Calculated properties

B3LYP-D4/C-PCM with no outer waters gives the aqueous species Co(C₂H₄NO₂)₃⁻ (octahedral, quartet, ligand bound by 3 amine N and 3 carboxyl O; ligand, in any protonation state: glycinate) a N-H bond length of the most positive H of 1.021 Å, a zero-point energy of 550.0 kJ/mol and a coordination number of Co of 6.